Simulation summary

compound, system, functional, remark, result
amorphous In-Ga-Zn oxide (In:Ga:Zn = 1:1:2), "O atom (bonded to 4 In; 2.95 Å from the defect) at an O vacancy with one H 4.3 Å away (charge -1; as H on metal; the missing O was bonded to 2 In and 2 Zn; the metals nearest to the vacant site are In at 1.7 Å, Zn at 1.9 Å, Zn at 2.0 Å, Zn at 2.6 Å and Zn at 3.3 Å)", HSE06 on r2SCAN geometries, "such values missed their lab check; a learned potential made the glass; it may ionize in a larger cell; metals trap two of the electrons, and in HSE06 such forms are almost never as stable as charge +1; includes a lasting rearrangement of the glass; the sign means little, as η is near 1", quadrupole coupling C_Q of ¹⁷O -1.72 MHz
low quartz (silica), "lithium-carbon pair (Li_i–C_Si), charge 0, spin 1/2, about C1 symmetry, nucleus: O with 1 C at 1.35 Å and 1 Si at 1.64 Å, 1.35 Å from the atom with the most spin", HSE06 hybrid DFT, -, isotropic ¹⁷O hyperfine coupling a -7.87 MHz; axial ¹⁷O hyperfine coupling b (A∥ = a + 2b) -18.3 MHz; quadrupole coupling eQVzz/h of ¹⁷O -9.44 MHz; field-gradient asymmetry η 0.39; net spin on the atom (in its Voronoi cell) 0.093 electrons; net s spin on the atom (in its PAW sphere) 0.001 electrons
In-Zn-O in the amorphous phase (In:Zn at. ratio 1:2), "Zn atom (bonded to 5 O; to 4 O without the defect; 2.99 Å from the defect) at an O vacancy with one H 4.2 Å away (charge -1; as H on metal; the missing O was bonded to 2 In and 2 Zn; the metals nearest to the vacant site are In at 1.6 Å, Zn at 2.0 Å, Zn at 2.5 Å, In at 3.1 Å and Zn at 3.3 Å)", LAK on r2SCAN geometries, "such values missed their lab check; a learned potential made the glass; it may ionize in a larger cell; metals trap two of the electrons, and in HSE06 such forms are almost never as stable as charge +1", quadrupole coupling C_Q of ⁶⁷Zn 24.0 MHz
alpha-alumina, "carbon-carbon pair (CO–CO), in its lowest form at each charge", HSE06 hybrid DFT, the supercell may bias an open shell's anisotropy; not checked against measurements, lowest principal value of the elastic dipole (positive if it expands the crystal) (charge 0) 1.5 eV; middle principal value of the elastic dipole (positive if it expands the crystal) (charge 0) 19.5 eV; highest principal value of the elastic dipole (positive if it expands the crystal) (charge 0) 22.2 eV
AlH3(N(CH3)3) adsorbed on Al/Sc-terminated Al3Sc(111) precovered with 3.4 N(CH3)2 per nm², 1.16 nm² cell, RPBE//rev-vdW-DF2, "the same calculation in rev-vdW-DF2 missed its lab check on clean surfaces; the layer rearranges into a higher form than its reference, and a lower one may exist; an adsorbed state may be short-lived; it may split as it lands", change in adsorption energy from the clean surface (positive if weaker) 1.75 eV
Mo solute at the Σ3 (112)[1-10] STGB in fcc Ir, "substituting on the most compressed Ir site, one solute atom per 0.72 nm²", r2SCAN meta-GGA, this method missed its lab check, segregation energy from a substitutional site in bulk Ir (negative if bound) 0.10 eV
decomposition of *RhCl(PF3)2 to *RhCl(PF3) and *PF3 on NH-modified Rh(211) (NH coverage 7.9 nm⁻²), 1.78 nm² cell, r2SCAN+rVV10//rev-vdW-DF2, the same calculation in rev-vdW-DF2 missed its lab check on clean surfaces' barriers; the saddle has no imaginary mode on a rigid slab; the slab's lower magnetic state isn't used; the top lies below the separated reactants or products, energy of the transition state relative to the gas-phase reactant -3.02 eV
amorphous indium gallium zinc oxide with an atomic ratio of In:Ga:Zn = 3:1:1, "O atom (bonded to 4 In; 3.58 Å from the defect) at interstitial H (charge -1; as H on metal; nearest metals In at 1.8 Å, In at 2.0 Å, Ga at 3.2 Å, Zn at 3.3 Å and Ga at 3.5 Å)", LAK on r2SCAN geometries, such values missed their lab check; a learned potential made the glass; usually not the lowest form at this charge, quadrupole coupling C_Q of ¹⁷O 2.25 MHz
wet-etch reaction in which HF in water breaks the Si-Si bond of silicon modeled as a SiH(SiH3)2-SiH3 cluster, "4 further explicit waters, etchant at 1 mol/L, associative path", LC-ωPBE-D3(BJ)/SMD//B3LYP-D4, this method missed its lab check, "Gibbs energy barrier at 25 °C (largest rise from the reactants or any minimum reached first) 134.5 kJ/mol; log10 of the Eyring rate per bond in s⁻¹ (25 °C, 1 mol/L of etchant) -10.8"
gas-phase ligand exchange Ti(N(CH3)2)2Cl2 + SiH3N(CH3)2 → Ti(N(CH3)2)3Cl + SiH3Cl, -, transition-state theory with Eckart tunneling on ωB97M-V//ωB97X-D3(BJ), not checked against measurements, "log10 of the rate constant in cm³ molecule⁻¹ s⁻¹ (100 °C, high-pressure limit) -25.4; log10 of the rate constant in cm³ molecule⁻¹ s⁻¹ (200 °C, high-pressure limit) -23.7; log10 of the rate constant in cm³ molecule⁻¹ s⁻¹ (300 °C, high-pressure limit) -22.5; log10 of the rate constant in cm³ molecule⁻¹ s⁻¹ (400 °C, high-pressure limit) -21.7"
4H-silicon carbide, "phosphorus-phosphorus pair (PSi–PC), 4H polytype, charge +1, spin 1/2, on the hexagonal site of C and the quasi-cubic site of Si, about Cs symmetry, nucleus: Si with 4 C at 1.87 to 1.91 Å, 3.11 Å from the atom with the most spin, mean of 2 alike", HSE06 hybrid DFT, "this charge is never the stable one; rough, as it's sensitive to the k-mesh; the isotropic part lacks core polarization", isotropic ²⁹Si hyperfine coupling a -16.9 MHz; axial ²⁹Si hyperfine coupling b (A∥ = a + 2b) -1.22 MHz
normal spinel magnesium aluminate, ruthenium-on-magnesium substitution (RuMg), r2SCAN meta-GGA, -, "distance from the Ru atom to its nearest neighbour, O (charge -1) 2.13 Å; displacement of the Ru atom from the lattice site (charge -1) 0.01 Å; distance from the Ru atom to its nearest neighbour, O (charge -2) 1.97 Å; displacement of the Ru atom from the lattice site (charge -2) 0.72 Å"